DFT results

According to DFT (r2SCAN), γ-CuTi has a computed band gap of 0.00 eV.
According to DFT (r2SCAN), BeRu₄Si₂ (Pnma) has a formation energy of -0.40 eV/atom.
According to Boltzmann equation in r2SCAN, AsK₂P (P2₁2₁2₁) (temperature: 300) has a mean lattice thermal conductivity at 300 K by the Boltzmann equation in r2SCAN of 0.95 W/(m K), a lattice thermal conductivity in its worst direction at 300 K by the Boltzmann equation in r2SCAN of 0.75 W/(m K), a ratio of the best direction's lattice thermal conductivity to the worst's at 300 K by the Boltzmann equation in r2SCAN of 1.76, a mean width of the phonons, as a share of their frequency, at 300 K by the Boltzmann equation in r2SCAN of 3.15 % and a share of the lattice thermal conductivity that is tunnelling between modes at 300 K by the Boltzmann equation in r2SCAN of 15.06 %.
According to DFT (PBEsol), Bi₄Te (P-3m1) has a volume of 34.1 Å³/atom.
According to DFT (r2SCAN), the (0 1 0) O₈Ru₃Ti surface (Immm) has a surface energy of 1.00 J/m2.
At the DFT (r2SCAN) level, the (10-12) N₂TaTi surface (P6₃/mmc) shows a surface energy of 2.02 J/m2.
At the G0W0 from r2SCAN level, Dy₂O₄Sr (Pnma) (remark: 4f levels left out) shows a least direct gap by G0W0 from r2SCAN of 6.01 eV and an excess of the least direct gap over the band gap by G0W0 from r2SCAN of 0.00 eV.
According to DFT (r2SCAN), BiCs₄Cu₂P (Amm2) has a shear modulus of 6 GPa and a Young's modulus of 15 GPa.